First-principles data

Crystal; Space group; Method; Electron effective mass m* [m_e]
InAuAt4; I-4, No. 82; DFT (r2SCAN); 0.20